Computed values

- ordered Mg₀.₃₇₅Cd₀.₆₂₅Te (Amm2, no. 38), Amm2 ordering, 38% unlike pairs: HSE06@PBE calculated smallest direct gap 1.833 eV
- CaCsH₃ (Pm-3m, no. 221), (111) plane strained biaxially by +2%: GW (G0W0 from PBE) calculated smallest direct gap 5.358 eV